Formula	Symmetry	Case	Functional	Remark	Result
HfO2(-111) (monoclinic, hydroxylated, terminal OH 2.3/nm², bridging OH 2.3/nm²)	-	band of the skeletal bend at W bonded to five F and two O (mixed with the skeletal bend at Hf bonded to F and six O; the 3rd highest in wavenumber of 3 such; one mode per cell) at the reacting site after the step O-H* + WF6 → O-WF5* + HF, cell area 1.3 nm²	DFT-PBEsol	not checked against measurements; the product may have lower forms; less sure, as it couples to atoms that were held; rough, from few k-points	integrated IR absorption intensity per cell, summed over both in-plane polarisations 15 km/mol
bare (110) face of tungsten	-	reaction [C2H5S]* + Hf(NMe2)4 → NMe2* + [C2H5S]Hf(NMe2)3 (Hf(NMe2)4 = tetrakis(dimethylamido)hafnium) at a full inhibitor layer of diethyl sulfide (bound by Et2S → C2H5S* + C2H5*; 2.7 per nm²), 1.48 nm² supercell	rev-vdW-DF2//r²SCAN+rVV10	not checked against measurements	energy of the adsorbed products relative to the separated reactants 1.60 eV; reaction energy between isolated reactants and isolated products 2.09 eV
reaction Ti(N(CH3)2)2(NH)* → Ti(N(CH3)2)2N* + H* on N/Ti-terminated TiN(100)	-	-	r²SCAN+rVV10//rev-vdW-DF2	this method puts whole depositions too far uphill	surface reaction energy ΔE, each adsorbate in its own cell 0.40 eV
bare (111) face of copper	-	reaction Ru(tmm)(CO)3 → Ru(tmm)(CO)2* + CO* (Ru(tmm)(CO)3 = tricarbonyl(trimethylenemethane)ruthenium) at a full inhibitor layer of butylphosphonic acid (bound by BuPO3H2 → PC4H10O3* + ½ H2; 5.4 per nm²), 1.48 nm² supercell	optB88-vdW//r²SCAN+rVV10	not checked against measurements; a higher saddle may lie on the way; a surface atom is drawn up, over an unknown barrier; an unconfirmed saddle; the inhibitors move aside, over an unknown barrier	transition-state energy relative to the separated reactants 2.55 eV; ETS − EIS, with the adsorbed state as initial state (IS) 3.04 eV; transition-state destabilization by the inhibitor (positive if raised), inhibited minus uninhibited surface at their respective best sites 2.59 eV
extra Mo atom in organosilicate glass (SiCOH) with CH2 as a quarter of its bridges	-	average of the lowest-energy sites of the cells	r²SCAN+rVV10 on r²SCAN geometries	not checked against measurements; the glass is a bond-switching model	(1+/2+) defect level above the top of the valence band 1.15 eV; (0/1+) defect level above the top of the valence band 2.82 eV
the reaction Mo(acac)* + O* → Mo(CH3C(O)CC(CH3)O)* + OH* on Mo(110)	-	acac: acetylacetonate	RPBE//rev-vdW-DF2	this method puts whole depositions too far uphill	surface reaction energy ΔE, each adsorbate in its own cell 0.70 eV
one added water molecule (whole or as two hydroxyls) in amorphous Ga-Zn oxide (Ga:Zn = 1:5)	-	at a site beside a void where it rests at charge 0 as two hydroxyls, with O bonded to Ga at 1.89 Å, Zn at 1.98 Å, and O bonded to Zn at 1.95 Å, Zn at 2.02 Å, Zn at 2.11 Å, Fermi level at the conduction band minimum, against water vapour	DD-PBE0	a learned potential made the glass; not checked against measurements, and a related check on crystals missed; without dispersion; one site in one model	E_f (q = 0) -1.80 eV
single Cu adatom on Co(0001) with Ag in a quarter of its top layer	-	-	transition-state theory on RPBE	not checked against measurements; the added element's arrangement is assumed	adatom hop rate per path along the easy diffusion direction at 25 °C 470000 s⁻¹; adatom hop rate per path along the easy diffusion direction at 100 °C 1e+07 s⁻¹; adatom hop rate per path along the easy diffusion direction at 250 °C 3.4e+08 s⁻¹; adatom hop rate per path along the easy diffusion direction at 400 °C 2.4e+09 s⁻¹
the reaction Si3H8* → SiH3SiH2* + SiH3* on Si-terminated C49-TiSi2(021) (axes a < c < b)	-	-	harmonic transition-state theory on RPBE//rev-vdW-DF2	an adsorbate has partly split; further bonds break past the saddle; the reactant is unbound in this method, so this means little	decadic logarithm of the forward rate coefficient in s⁻¹ at 200 °C 11.4; decadic logarithm of the forward rate coefficient in s⁻¹ at 300 °C 11.7; decadic logarithm of the forward rate coefficient in s⁻¹ at 400 °C 11.8
gas-phase reaction La(OMe)3 + NH3 → La(NH2)(OMe)2 + MeOH	-	-	r²SCAN-D4//PBE0-D3(BJ)	not checked against measurements	reaction enthalpy at 298 K 89.2 kJ/mol
the reaction Al(CH3)Cl2* → AlCl2* + CH3* on Al-terminated γ-TiAl(110)	-	-	r²SCAN+rVV10//rev-vdW-DF2	the same calculation in rev-vdW-DF2 missed its lab check; the slab's lower magnetic state isn't used; the top lies below the separated reactants or products	activation energy from the adsorbed reactant 0.38 eV; transition-state energy relative to the gas-phase reactant -1.48 eV
Si2N2O	Cmc21	vacancy of Si, net spin 0 μB at charge -2 and 1 μB at charge -3, in a metastable form at charge -3	DD-r²SCAN	a lower electronic state was found; such values missed their lab check	ΔE_rel at q = -2, initial geometry q = -3 2.84 eV; ΔE_rel at q = -3, initial geometry q = -2 3.82 eV